{"formula": "Fe₃Ir", "sg": "Pmmn", "case": "(100) face, 6.0 Å thick", "xc": "DFT-PBEsol", "remark": "doubtful", "net spin moment [μB per atom]": 0.51}
{"formula": "HoSF", "sg": "P4/nmm", "case": "(100) face, 3.7 Å thick", "xc": "HSE12s", "net spin moment [μB per atom]": 1.33}
{"formula": "CoIn", "sg": "P6/mmm", "case": "(10-11) surface, 10.4 Å film", "xc": "DFT-r2SCAN", "net spin moment [μB per atom]": 0.79}
{"formula": "FeCo₂Pt", "sg": "P4mm", "case": "(110) face, 3.7 Å thick", "xc": "HSEsol", "remark": "doubtful: the cells may be in different spin or electronic states, so their differences needn't come from the stated change", "net spin moment [μB per atom]": 1.99}